Computed values

According to DFT-HSE06, SrAgAuSiTe3Se (P1) (remark: doubtful: the cell and its end members may not have kept one structure) has a mixing enthalpy with respect to P1 SrAg2SiTe3Se and P1 SrAu2SiTe3Se of -1.276 meV/atom.